* Cr3IrN [Pm-3m], (310) surface: r²SCAN work function φ 4.1 eV